Calculated properties

1. gaseous HfCl4(PH3), name: tetrachloro(phosphine)hafnium: ωB97M-V//ωB97X-D3(BJ) positive-ion energy change on relaxing from the neutral's geometry -0.83 eV, energy change on structural relaxation of the anion after vertical electron attachment -0.47 eV
2. amorphous InGaZnO₄, In atom (with a share of the trapped electrons; neighbours O at 2.14, 2.32, 2.46 and 2.47 Å; nearest metal Zn at 3.04 Å; 2.65 Å from the defect) at interstitial H (charge -1; as a hydroxyl; nearest metals Zn at 2.3 Å, Zn at 2.5 Å, Zn at 2.6 Å, In at 2.7 Å and Ga at 3.3 Å): DFT (r2SCAN) (remark: not checked against measurements; a learned potential made the glass; it may ionize in a larger cell; metals trap two of the electrons, and in HSE06 such forms are almost never as stable as charge +1; without the cell's charged background, about 0.2 eV higher per unit of positive charge; with the core hole its sign may differ) In 1s XPS binding energy shift (initial-state approximation) referenced to the mean of all In sites in the defect-free film -0.02 eV, In 1s binding energy shift in the initial-state approximation, relative to the same atom without the defect -0.41 eV